Calculated properties

compound, space group, system, method, remark, surface energy γ [J/m2], experiment
(010) orthorhombic Ta2W surface, Fmmm, 11.5-Å-thick slab, DFT-PBE, doubtful: it includes the strain energy of another functional's geometry, 2.75, -
trigonal Te, P3121, "(0001) surface, 11.9 Å film", r2SCAN+rVV10, doubtful: it includes the strain energy of another functional's geometry, 0.40, -
(0001) hcp aluminum surface, -, 11.7-Å-thick slab, EAM (force field), -, 0.84, "Al (fcc, Fm-3m): mean surface energy = 1.169 J/m² (polycrystal, ultrasonic measurement)"
(10-10) hexagonal ZrSiC2 surface, P63mc, 5.7-Å-thick slab, DFT-PBEsol, -, 1.43, -
(100) monoclinic AgAu3Pd2 surface, C2/m, 9.3-Å-thick slab, SevenNet-0 (machine-learned potential), -, 0.96, -
(11-20) rhombohedral Mg5S4Se surface, R3m, 8.1-Å-thick slab, PBE+D3, doubtful: it includes the strain energy of another functional's geometry, 0.75, -
(110) B2 cobalt aluminide surface, Pm-3m, 4.0-Å-thick slab, DFT-PBE, -, 2.26, -
(001) orthorhombic Mo2TiSi6 surface, C222, 6.5-Å-thick slab, DFT-PBE, doubtful: it includes the strain energy of another functional's geometry, 2.14, -
HfNbO4, Pmmn, "(100) surface, 3.6 Å film", PW91, doubtful: it includes the strain energy of another functional's geometry, 0.71, -
(100) orthorhombic magnesium germanium nitride surface, -, 13.7-Å-thick slab, DFT-r2SCAN, doubtful: it includes the strain energy of another functional's geometry, 1.88, -
(100) monoclinic CoIrSi2 surface, P21, 13.7-Å-thick slab, PET-OMat-S (machine-learned potential), -, 1.96, -
(100) orthorhombic Al4GaSb5 surface, Imm2, 8.7-Å-thick slab, PBE+D3(BJ), doubtful: it includes the strain energy of another functional's geometry, 0.77, -
SnSi4C3Ge2, R3m, "(11-20) surface, 5.3 Å film", SevenNet-0 (machine-learned potential), -, 0.64, -
Ni2B, I4/mcm, "(101) surface, 8.1 Å film", PBE+rVV10L, doubtful: it includes the strain energy of another functional's geometry, 2.64, -
(100) orthorhombic MoW surface, Cmmm, 9.4-Å-thick slab, PET-MAD-S 1.6 (machine-learned potential), -, 3.84, -
(010) orthorhombic lead(II) fluoride surface, -, 9.6-Å-thick slab, DFT-PBEsol, -, 0.33, -